Computed values

We ran PBE0-D4//rev-vdW-DF2 on the sublimation reaction 1/2 Mo2Cl10(s) = MoCl5(g) (molecular crystal in the P21/c structure, primitive cell of 4 formula units) (remark: the same calculation in rev-vdW-DF2 missed its lab check on differences between like compounds; the crystal's electronic state is unsure) and found that its static sublimation energy without vibrational contributions is 84.7 kJ/mol and its latent heat of sublimation at 298 K is 80.0 kJ/mol. We ran r²SCAN+rVV10//rev-vdW-DF2 on the sublimation 1/4 K4(OSiMe3)4(s) → KC3H9OSi(g) (molecular crystal in the F-43c structure, primitive cell of 2 formula units) (remark: the same calculation in rev-vdW-DF2 missed its lab check on differences between like compounds) and found that its static sublimation energy without vibrational contributions is 193.8 kJ/mol and its latent heat of sublimation at 298 K is 188.2 kJ/mol. We ran r²SCAN+rVV10//rev-vdW-DF2 on solid Mg(C7H19Si2)2(C4H10O) (C7H19Si2 has SMILES C[Si](C)(C)[CH-][Si](C)(C)C, C4H10O has SMILES CCOCC) (molecular crystal structure, sp. gr. C2221, primitive cell containing 2 f.u.) (remark: the same calculation in rev-vdW-DF2 missed its lab check on differences between like compounds) and found that its static sublimation energy without vibrational contributions is 154.4 kJ/mol and its approximate solid-to-gas enthalpy change at 298 K (static energy change − 2RT) is 149.4 kJ/mol. We ran r²SCAN+rVV10//rev-vdW-DF2 on solid Zr(C17H29)(C7H7) (C17H29 has SMILES CC(C)(C)c1cc(C(C)(C)C)[c-](C(C)(C)C)c1, C7H7 has SMILES C1=CC=C[CH-]C=C1) (molecular crystal in the P21/c structure, primitive cell of 4 formula units) (remark: the same calculation in rev-vdW-DF2 missed its lab check on differences between like compounds) and found that its static sublimation energy without vibrational contributions is 138.8 kJ/mol and its approximate solid-to-gas enthalpy change at 298 K (static energy change − 2RT) is 133.8 kJ/mol. When the sublimation 1/2 Ti2(C7H12N3)4(NtBu)2(s) → TiC18H33N7(g) (C7H12N3 has SMILES C1CN=C2[N-]CCCN2C1) (molecular lattice, primitive orthorhombic, sp. gr. Pbca, Z = 4) is calculated with r²SCAN-D4//rev-vdW-DF2 (remark: the same calculation in rev-vdW-DF2 missed its lab check on differences between like compounds), the static sublimation energy without vibrational contributions is 189.2 kJ/mol and the approximate solid-to-gas enthalpy change at 298 K (static energy change − 2RT) is 184.2 kJ/mol. We ran PBE0-D4//rev-vdW-DF2 on solid La(C13H28N3)3 (C13H28N3 has SMILES CC(C)N=C([N-]C(C)C)N(C(C)C)C(C)C) (molecular crystal, space group P21/c, Z = 4 in the primitive cell, hypothetical structure based on the Ce analogue) (remark: the same calculation in rev-vdW-DF2 missed its lab check on differences between like compounds) and found that its static sublimation energy without vibrational contributions is 143.3 kJ/mol, its approximate solid-to-gas enthalpy change at 298 K (static energy change − 2RT) is 138.4 kJ/mol and its D4 dispersion correction to the static sublimation energy is 187.6 kJ/mol. When solid Cr(hmds)2(tmeda) (molecular crystal in the C2/c structure, primitive cell of 4 formula units) is calculated with rev-vdW-DF2 (remark: this method missed its lab check on differences between like compounds; this functional's sublimation energies depend on the pseudopotentials), the static sublimation energy without vibrational contributions is 155.8 kJ/mol, the approximate solid-to-gas enthalpy change at 298 K (static energy change − 2RT) is 150.8 kJ/mol, the crystal dissociation energy into unrelaxed monomers is 162.0 kJ/mol and the intramolecular energy change on going from the crystal conformation to the relaxed gas-phase conformation is -6.2 kJ/mol. We ran r²SCAN-D4//rev-vdW-DF2 on solid Mn(C12H28NP2S2)2 (C12H28NP2S2 has SMILES CC(C)P(=S)(N=P([S-])(C(C)C)C(C)C)C(C)C) (molecular crystal, space group P-1, 2 formula units per primitive cell) (remark: the same calculation in rev-vdW-DF2 missed its lab check on differences between like compounds) and found that its static sublimation energy without vibrational contributions is 185.9 kJ/mol, its approximate solid-to-gas enthalpy change at 298 K (static energy change − 2RT) is 180.9 kJ/mol and its D4 dispersion correction to the static sublimation energy is 129.8 kJ/mol. We ran PBE0-D4//rev-vdW-DF2 on the sublimation 1/2 Ga2(C4H11OSi)2(CH2SiMe3)4(s) → GaC12H33OSi3(g) (C4H11OSi has SMILES C[Si](C)(C)C[O-], CH2SiMe3 has SMILES C[Si](C)(C)[CH2-]) (molecular crystal in the P-1 structure, primitive cell of 2 formula units) (remark: the same calculation in rev-vdW-DF2 missed its lab check on differences between like compounds) and found that its static sublimation energy without vibrational contributions is 171.2 kJ/mol and its latent heat of sublimation at 298 K is 166.1 kJ/mol. When solid In2(C8H5F3NO)2(OtBu)4 (C8H5F3NO has SMILES [O-]C(=Cc1ccccn1)C(F)(F)F) (molecular crystal, space group P21/c, Z = 4 in the primitive cell, hypothetical structure based on the Al analogue) is calculated with r²SCAN-D4//rev-vdW-DF2 (remark: the same calculation in rev-vdW-DF2 missed its lab check on differences between like compounds), the static sublimation energy without vibrational contributions is 151.4 kJ/mol, the approximate solid-to-gas enthalpy change at 298 K (static energy change − 2RT) is 146.5 kJ/mol and the D4 dispersion correction to the static sublimation energy is 105.8 kJ/mol. We ran rev-vdW-DF2 on V(C5H5)2F as a crystalline solid (molecular crystal in the P2/c structure, primitive cell of 4 formula units) (remark: this method missed its lab check on differences between like compounds; this functional's sublimation energies depend on the pseudopotentials) and found that its static sublimation energy without vibrational contributions is 105.9 kJ/mol, its latent heat of sublimation at 298 K is 99.5 kJ/mol, its crystal dissociation energy into unrelaxed monomers is 108.9 kJ/mol and its intramolecular energy change on going from the crystal conformation to the relaxed gas-phase conformation is -3.0 kJ/mol.